Simulation summary

Within a collision-limit estimate on r2SCAN-D4//PBE0-D3(BJ), the gas-phase reaction LuEt3 → LuEt2 + Et (remark: not checked against measurements) is found to have a log10 of an upper bound on the high-pressure rate constant in s⁻¹ (200 °C) of -7.5, a log10 of an upper bound on the high-pressure rate constant in s⁻¹ (300 °C) of -2.6 and a log10 of an upper bound on the high-pressure rate constant in s⁻¹ (400 °C) of 0.8.

Within CCSD(T)//ωB97X-D3(BJ), the ZnH⁺ + OH + 2e⁻ channel in electron ionization of gas-phase ZnH(OH) (remark: not checked against measurements) is found to have a thermochemical threshold energy at 0 K of 12.30 eV.

The reaction CHO2* → CHO* + O* at a full inhibitor layer of HCOOH (bound by HCOOH → CHO2* + ½ H2; 7.6 per nm²) on pristine Ru(0001) (1.57 nm² cell) was studied in optB88-vdW//r2SCAN+rVV10 (remark: r2SCAN+rVV10 missed its lab check on layers' densities and losses; a higher saddle may lie on the way), where its activation barrier equals 1.97 eV.

CH3O(ads) on Mo(321) (1.11 nm² cell) was studied in r2SCAN+rVV10//rev-vdW-DF2 (remark: a forced packing, past saturation), where its mean formation energy per adsorbate (12.6 per nm², against CH4(g), H2O(g) and H2(g)) equals 0.17 eV.

Within harmonic transition-state theory on rev-vdW-DF2, HCO* → CO* + H* on the Si-terminated Mo3Si(110) surface (remark: this method missed its lab check on barriers; the saddle is mainly another motion than the bond's breaking) is found to have a log10 of the forward rate constant in s⁻¹ (200 °C) of 8.9, a log10 of the forward rate constant in s⁻¹ (300 °C) of 9.8, a log10 of the forward rate constant in s⁻¹ (400 °C) of 10.5 and a log10 of the backward rate constant in s⁻¹ (300 °C, per site at unit coverages) of 3.8.

an isolated pair of neutral B and Nb atoms (lowest electronic state found, head-on collision, by centre-of-mass energy) was studied in scalar-relativistic r2SCAN (remark: not checked against measurements), where its distance of closest approach (at 1 eV) equals 1.434 Å, its distance of closest approach (at 3 eV) equals 1.362 Å, its distance of closest approach (at 10 eV) equals 1.211 Å, its distance of closest approach (at 30 eV) equals 1.024 Å, its distance of closest approach (at 100 eV) equals 0.792 Å and its distance of closest approach (at 300 eV) equals 0.577 Å.

CHC adsorbed on I-precovered Rh(111) with 4.0 I atoms per nm² (1.01 nm² cell) was studied in RPBE//rev-vdW-DF2 (remark: the same calculation in rev-vdW-DF2 missed its lab check on clean surfaces), where its formation energy (against CH4(g) and H2(g)) equals 3.93 eV and its change in adsorption energy from the clean surface (positive if weaker) equals 0.73 eV.

The reaction HfCp(OMe)3 → Hf(C5H5)(OMe)2* + OMe* (HfCp(OMe)3 = (cyclopentadienyl)trimethoxohafnium) on amorphous Al2O3 with 7.2 OH per 100 Å² of surface (1.11 nm² cell) was studied in r2SCAN+rVV10 (remark: not checked against measurements; one patch of a glass that a learned potential made; the slab has a lower form), where its reaction energy (from the separated reactants to the adsorbed products) equals -1.76 eV.